First-principles data

Ni3Si (trinickel silicide) [Pm-3m], Ag in solid solution, rich limits from the elemental reference phases or the onset of spontaneous vacancy formation, neglecting secondary compound phases | PBEsol on r2SCAN geometries (remark: the same calculation in r2SCAN missed its lab check; this route is in doubt) | Ni-rich equilibrium activation enthalpy of diffusion via V_Ni, with its most stable site as the zero of energy: 2.93 eV | Si-rich equilibrium activation enthalpy of diffusion via V_Ni, with its most stable site as the zero of energy: 1.92 eV
Ni2Si (dinickel silicide) [Pnma], Rh in solid solution, rich limits from the elemental reference phases or the onset of spontaneous vacancy formation, neglecting secondary compound phases | RPBE on r2SCAN geometries (remark: the same calculation in r2SCAN missed its lab check) | Ni-rich equilibrium activation enthalpy of diffusion via V_Ni, with its most stable site as the zero of energy: 2.15 eV | Si-rich equilibrium activation enthalpy of diffusion via V_Ni, with its most stable site as the zero of energy: 1.38 eV
Ni2Al3 [P-3m1], dissolved W, rich limits set by the pure elements or spontaneous vacancies, ignoring other compounds | PBEsol on r2SCAN geometries (remark: the same calculation in r2SCAN missed its lab check; this route is in doubt) | Ni-rich equilibrium activation enthalpy of diffusion via V_Ni, with its most stable site as the zero of energy: 5.96 eV | Al-rich equilibrium activation enthalpy of diffusion via V_Ni, with its most stable site as the zero of energy: 2.07 eV